With DFT (r2SCAN), we obtain for the (100) surface plane of CaRuAsF in P4/nmm (8.1 Å film) a density of states within about 0.2 eV of the Fermi energy of 0.316 states/eV per atom. With r2SCAN+rVV10, we obtain for the (11-20) surface plane of lanthanum rhodium arsenide La₂RhAs₂ in P6₃/mmc (4.2 Å film) a density of states within about 0.2 eV of the Fermi energy of 0.734 states/eV per atom.